Simulation summary

We ran PBE on a 2D sheet of BiTaO2Se2 and found that its average nearest-neighbor distance is 2.367 Å, its thickness d from the bottommost to the topmost atom is 3.600 Å, its a is 3.119 Å, its unit cell dimension b is 6.722 Å and its average of the 2 shortest interatomic distances from the O site is 2.044 Å.
We ran PBE+D3(BJ) on InS in R3m (using the InSe cell parameters) and found that its average nearest-neighbor distance is 2.579 Å and its average of the 3 shortest interatomic distances from the S site is 2.579 Å.
We ran PBEsol on ScCu2GaO4 in P-3m1 (+1.6% [0001] uniaxial strain, lateral dimensions fixed) and found that its average nearest-neighbor distance is 1.904 Å, its shortest bond length from Ga to its first coordination sphere is 2.043 Å and its maximum first-shell Ga–neighbour separation r_max is 2.043 Å.
We ran PBEsol on TiFeO4 in C222 (+1.5% [110] uniaxial strain, lateral dimensions fixed) and found that its average nearest-neighbor distance is 1.894 Å, its shortest bond length from Ti to its first coordination sphere is 1.923 Å and its maximum first-shell Ti–neighbour separation r_max is 1.986 Å.
When alpha-SnSe in Pnma ((100) plane strained biaxially by -2.4%, remaining dimensions unchanged) is calculated with rev-vdW-DF2, the average nearest-neighbor distance is 2.782 Å, the shortest bond length from Sn to its first coordination sphere is 2.782 Å and the maximum first-shell Sn–neighbour separation r_max is 2.811 Å.
When W4SeTe7 in Pm ((001) plane strained biaxially by +4.5%, remaining dimensions unchanged) is calculated with r²SCAN+D3(BJ), the average nearest-neighbor distance is 2.739 Å, the shortest bond length from W to its first coordination sphere is 2.667 Å and the maximum first-shell W–neighbour separation r_max is 3.000 Å.
We ran PBE on AlCu in P4/mmm ((110) plane strained biaxially by +2%, remaining dimensions unchanged) and found that its average nearest-neighbor distance is 2.628 Å, its shortest bond length from Cu to its first coordination sphere is 2.628 Å and its maximum first-shell Cu–neighbour separation r_max is 2.890 Å.
We ran PBE on Li16Nb2N8O in R-3 ((11-20) plane strained biaxially by +1.5%, remaining dimensions unchanged) and found that its average nearest-neighbor distance is 2.024 Å, its shortest bond length from O to its first coordination sphere is 1.980 Å and its maximum first-shell O–neighbour separation r_max is 2.074 Å.